Within GGA-PBEsol, rock-salt CaO (Fm-3m) (+0.8% uniaxial strain along [110]) is found to have a static k value of 16. In experiments on unstrained CaO (Fm-3m), the static permittivity is 11.6.
CsKNb2O6 (R3m) was studied in r2SCAN+D3(BJ)-ATM, where its static k value equals 18.
NaCaLuH6 (P-6) (-1% biaxial strain in the (0001) plane) was studied in r²SCAN, where its static k value equals 11.
rhombohedral Li2AgBiBr6 (#146) (+3% biaxial strain in the (0001) plane) was studied in r²SCAN, where its static k value equals 18.
tetragonal AlP (#136) (-3% biaxial strain in the (100) plane) was studied in SG4, where its static k value equals 11. As measured, unstrained AlP (F-43m) has a static permittivity of 9.8 (300 K).
Within r²SCAN, tetragonal SrCuTeF (#129) (+2.4% uniaxial strain along [100]) is found to have a static k value of 13.
Within r²SCAN, cubic Ba2LuPO6 (#225) is found to have a static k value of 20.
monoclinic Sr2CP2BrI (#8) was studied in GGA-PBEsol, where its static k value equals 10.
Within GGA-PBEsol, monoclinic RbKCaSnO4 (#10) (+1.5% biaxial strain in the (001) plane) is found to have a static k value of 13.
Within GGA-PBEsol, triclinic Ag2HPS4 (#1) is found to have a static k value of 11.
Within GGA-PBEsol, MgSe2 (Pnnm) (remark: doubtful) is found to have a static k value of 11.
trigonal SrZnO2 (#152) was studied in r2SCAN+D4, where its static k value equals 14.